DFT results

compound	system	method	remark	result
reactant adduct in the vapor-phase protolysis step MoOCl4 + PH3 → MoO(PH2)Cl3 + HCl	spin-zero state	ωB97X-D3(BJ)	-	entropy minus the summed entropies of the isolated reactants, all at 1 bar and 298 K -141.7 J/(mol K); sum of Hirshfeld charges on the atoms of the first reactant -0.15 e
pre-reaction complex for the gas-phase abstraction reaction MoI4 + SiCl3 → MoI3 + SiCl3I	spin multiplicity 4	ωB97X-D3(BJ)	-	entropy minus the summed entropies of the isolated reactants, all at 1 bar and 298 K -183.4 J/(mol K); r(Mo–Si) for the extra bond linking the two reactants 2.69 Å; Mayer bond order (MBO) of the additional Mo–Si bond linking the reactants 0.48; sum of Hirshfeld charges on the atoms of the first reactant 0.11 e; integrated spin density on the atoms of reactant 1 2.62
the reactant complex of the gas-phase ligand exchange PtH(CH3)(cod) + AlH3 → PtH2(cod) + AlH2(CH3)	singlet; cod: 1,5-cyclooctadiene	ωB97X-D3(BJ)	-	entropy minus the summed entropies of the isolated reactants, all at 1 bar and 298 K -168.1 J/(mol K); r(Pt–Al) for the extra bond linking the two reactants 2.50 Å; Mayer bond order (MBO) of the additional Pt–Al bond linking the reactants 0.45; r(H–Al) for the extra bond linking the two reactants 1.78 Å; Mayer bond order (MBO) of the additional H–Al bond linking the reactants 0.48; sum of Hirshfeld charges on the atoms of the first reactant 0.19 e
reactant complex of the gas-phase protolysis WHCp2F + HF → WCp2F2 + H2	spin-zero state	ωB97X-D3(BJ)	-	entropy minus the summed entropies of the isolated reactants, all at 1 bar and 298 K -123.0 J/(mol K); r(F–H) for the extra bond linking the two reactants 1.49 Å; Mayer bond order (MBO) of the additional F–H bond linking the reactants 0.16; sum of Hirshfeld charges on the atoms of the first reactant 0.17 e
RuCl4···CH3CH(CH3)OH reactant complex on the gas-phase protonolysis pathway to Ru(CH3CH(CH3)O)Cl3 + HCl	spin-zero state	ωB97X-D3(BJ)	a ground state's spin is unsure	entropy minus the summed entropies of the isolated reactants, all at 1 bar and 298 K -166.2 J/(mol K)
reactant complex of the gas-phase oxidative addition Rh(C2H4)(acac) + CH3OH → RhH(C2H4)(CH3O)(acac)	singlet; acac: acetylacetonate	ωB97X-D3(BJ)	-	entropy minus the summed entropies of the isolated reactants, all at 1 bar and 298 K -163.2 J/(mol K); sum of Hirshfeld charges on the atoms of the first reactant -0.19 e
reactant complex of the gas-phase oxidative addition Ru(acac)2(CO) + HI → RuH(acac)2I(CO)	singlet; acac: acetylacetonate	ωB97X-D3(BJ)	-	entropy minus the summed entropies of the isolated reactants, all at 1 bar and 298 K -130.8 J/(mol K); sum of Hirshfeld charges on the atoms of the first reactant -0.23 e
product adduct of the vapor-phase abstraction step Al(CH3)2Cl + NH2 → Al(CH2)(CH3)Cl + NH3	multiplicity = 2	ωB97X-D3(BJ)	-	entropy minus the summed entropies of the isolated reactants, all at 1 bar and 298 K -135.9 J/(mol K); r(Al–N) for the extra bond linking the two reactants 2.05 Å; Mayer bond order (MBO) of the additional Al–N bond linking the reactants 0.52; sum of Hirshfeld charges on the atoms of the first reactant -0.15 e; integrated spin density on the atoms of reactant 1 0.98
product complex of the gas-phase ligand exchange MoCp2Cl2 + Si2H6 → MoHCp2Cl + SiH3SiH2Cl	spin-zero state	ωB97X-D3(BJ)	-	entropy minus the summed entropies of the isolated reactants, all at 1 bar and 298 K -168.9 J/(mol K); sum of Hirshfeld charges on the atoms of the first reactant 0.04 e
reactant complex of the gas-phase abstraction Ru(cymene)(tmm) + CH3 → Ru(cyclo[C(CH(CH3)2)CHCHC(CH2)CHCH])(tmm) + CH4	doublet; cymene: p-cymene, tmm: trimethylenemethane	ωB97X-D3(BJ)	-	entropy minus the summed entropies of the isolated reactants, all at 1 bar and 298 K -104.0 J/(mol K); sum of Hirshfeld charges on the atoms of the first reactant 0.00 e; integrated spin density on the atoms of reactant 1 0.02
product complex for the gas-phase silylation reaction RhCl3 + SiH2Cl2 → Rh(SiHCl2)Cl2 + HCl	spin-zero state	ωB97X-D3(BJ)	a ground state's spin is unsure	entropy minus the summed entropies of the isolated reactants, all at 1 bar and 298 K -154.0 J/(mol K)
product complex for the gas-phase ligand-exchange reaction InCl3 + GeH4 → InHCl2 + GeH3Cl	spin-zero state	ωB97X-D3(BJ)	-	entropy minus the summed entropies of the isolated reactants, all at 1 bar and 298 K -121.4 J/(mol K); sum of Hirshfeld charges on the atoms of the first reactant -0.17 e
the product complex of the gas-phase protolysis InCl2I + HI → InClI2 + HCl	singlet	ωB97X-D3(BJ)	-	entropy minus the summed entropies of the isolated reactants, all at 1 bar and 298 K -127.0 J/(mol K); sum of Hirshfeld charges on the atoms of the first reactant 0.00 e
product complex of the gas-phase ligand exchange Cu(P(CH3)3)(acac) + SiH2Cl2 → Cu(P(CH3)3)Cl + SiH2ClOC(CH3)(CHC(CH3)(O))	singlet; acac: acetylacetonate	ωB97X-D3(BJ)	-	entropy minus the summed entropies of the isolated reactants, all at 1 bar and 298 K -186.9 J/(mol K); sum of Hirshfeld charges on the atoms of the first reactant 0.53 e
reactant complex of the gas-phase protolysis VOCl3 + (CH3)2NNH2 → VO(CH3N(CH3)NH)Cl2 + HCl	spin-zero state	ωB97X-D3(BJ)	-	entropy minus the summed entropies of the isolated reactants, all at 1 bar and 298 K -184.8 J/(mol K); sum of Hirshfeld charges on the atoms of the first reactant -0.26 e
the reactant complex of the gas-phase abstraction Ru(cod)(CO)3 + H → Ru(cyclo[CH2CH2CHCHCH2CHCHCH])(CO)3 + H2	doublet; cod: 1,5-cyclooctadiene	ωB97X-D3(BJ)	-	entropy minus the summed entropies of the isolated reactants, all at 1 bar and 298 K -76.1 J/(mol K); r(Ru–H) for the extra bond linking the two reactants 1.64 Å; Mayer bond order (MBO) of the additional Ru–H bond linking the reactants 0.82; sum of Hirshfeld charges on the atoms of the first reactant 0.11 e; integrated spin density on the atoms of reactant 1 1.00